{"formula": "C6H4BCl3N2Se", "sg": "C2/m", "case": "at 4.5 GPa", "xc": "HSE06+D3(BJ)", "calculated smallest direct gap [eV]": 2.074}